DFT results

hybrid DFT (HSE06) gives a Ga dangling bond (backed by three As) with added F near the interface of HfO2 on GaAs(110) (0.9 Å into the GaAs from interface 2, the lower (110) face of GaAs against HfO2) (remark: one site in one model; the site was built around H, so may be tight; a lower structure may be missing; the passivant also bonds to other atoms; not checked against measurements) a binding energy (positive if bound) relative to interstitial F 6.7 Å into the GaAs (Fermi level at the VBM of GaAs) of 1.77 eV, a binding energy (positive if bound) relative to interstitial F 6.7 Å into the GaAs (Fermi level at mid-gap of GaAs) of 2.13 eV and a binding energy (positive if bound) relative to interstitial F 6.7 Å into the GaAs (Fermi level at the CBM of GaAs) of 1.88 eV.